First-principles data

Within r2SCAN+rVV10, Al(NMe2)3 adsorbed on bare monoclinic ZrO2(-111) (adsorbed as the whole molecule, 0.75 per square nanometre) is found to have a shortest bond from adsorbate N to surface Zr of 2.35 Å, a shortest bond from adsorbate Al to surface O of 1.77 Å, a largest change in Al-N bond length on adsorption of 0.170 Å and a largest change in C-N bond length on adsorption of 0.034 Å.